Simulation summary

Crystal; Space group; Case; Method; Result
ordered GeMgS₁.₅Te₀.₅; Cm; -; r²SCAN; volume 22 Å3/atom
Pt₂Ru₃; I4/mmm; platinum-site gallium (Ga_{Pt}), 1 in 10; r²SCAN; near-Fermi-level density of states (DOS, window half-width ≈ 0.4 eV) 1.008 states/eV per atom